Simulation summary

Task: estimate the r²SCAN result for pentavanadium octasulfide [C2/m] (biaxially strained by +0.5% in the (100) plane).
Answer: volume 17.6 Å³ per atom

Q: What does GGA-PBEsol give for AgCu2Al5 [Cm]?
A: The volume is 14.7 Å³ per atom.